Computed values

| Crystal | Symmetry | System | Functional | Result |
|---|---|---|---|---|
| Ta10Te5Se14 | R3 | - | r2SCAN+rVV10 | ρ 8.84 g/cm³; energy above the lowest-energy combination of other phases 12 meV/atom; crystal binding energy relative to isolated atoms 5.40 eV per atom; DOS(EF) 0.25 per eV per atom |
| Zr3Pt | P4_2/nbc, tetragonal | spin polarisation off | DFT-r2SCAN | ρ 9.21 g/cm³; crystal binding energy relative to isolated atoms 6.32 eV per atom; DOS(EF) 0.928 per eV per atom |
| TiSi15C16 | P3m1 | - | r2SCANh | ρ 3.28 g/cm³; energy above the lowest-energy combination of other phases 79 meV/atom |
| Ti2NbSi6 | P6222 | - | DFT-r2SCAN | ρ 4.65 g/cm³; energy above the lowest-energy combination of other phases 12 meV/atom; crystal binding energy relative to isolated atoms 5.40 eV per atom; DOS(EF) 0.25 per eV per atom |
| Ni5SnO8 | Cmmm, orthorhombic | - | r2SCAN+U | ρ 6.08 g/cm³; energy above the lowest-energy combination of other phases 86 meV/atom |
| Li3Nb4O12 | P1 | - | r2SCAN+rVV10 | ρ 4.57 g/cm³; energy above the lowest-energy combination of other phases 91 meV/atom; crystal binding energy relative to isolated atoms 6.17 eV per atom |
| Ba4Mn3Hf(PO4)8 | C2/m | - | r2SCAN+U | ρ 4.23 g/cm³; energy above the lowest-energy combination of other phases 8 meV/atom |
| NaPbLaIr6B7N7Te12 | P3 | - | r2SCAN+rVV10 | ρ 7.54 g/cm³; energy above the lowest-energy combination of other phases 122 meV/atom; crystal binding energy relative to isolated atoms 5.41 eV per atom |
| Nb3MoMnBeSi2 | C2/m | - | DFT-r2SCAN | ρ 7.14 g/cm³; energy above the lowest-energy combination of other phases 72 meV/atom; crystal binding energy relative to isolated atoms 5.64 eV per atom; DOS(EF) 0.40 per eV per atom |
| CsLa4Ni9ZnGe10 | Cc, monoclinic | - | DFT-r2SCAN | ρ 7.06 g/cm³; energy above the lowest-energy combination of other phases 39 meV/atom; crystal binding energy relative to isolated atoms 4.52 eV per atom; DOS(EF) 0.60 per eV per atom |
| LaVO3 | Pnma, orthorhombic | - | r2SCAN+U | ρ 6.51 g/cm³; energy above the lowest-energy combination of other phases -61 meV/atom |
| Ni2Ga3 | P-3m1, trigonal | - | DFT-r2SCAN | ρ 7.96 g/cm³; energy above the lowest-energy combination of other phases 62 meV/atom; crystal binding energy relative to isolated atoms 3.93 eV per atom; DOS(EF) 0.40 per eV per atom |